First-principles data

PBEsol ΔSCF on r2SCAN geometries run on 2H-MoS2 (P63/mmc), F on S's site, 2H polytype, at the measured lattice, charge -1, atom: Mo with 1 F at 2.16 Å and 5 S at 2.39 to 2.41 Å, 2.2 Å from the defect (remark: such values missed their lab check, which had only other elements) finished: core-level Mo 3d binding-energy shift (relative to the perfect crystal) = -0.30 eV